When a Ti2MoIr(210) slab (Fm-3m) is calculated with r2SCAN, the surface energy is 2.89 J/m².

We ran r2SCAN+rVV10 on an As8Te3(0001) slab (R-3m) and found that its surface energy is 0.21 J/m².

We ran r2SCAN on a Co3GaSn2(30-31) slab (P6/mmm) and found that its surface energy is 1.21 J/m².

When an InSbSe(10-11) slab (R-3m) is calculated with r2SCAN+rVV10, the surface energy is 0.03 J/m².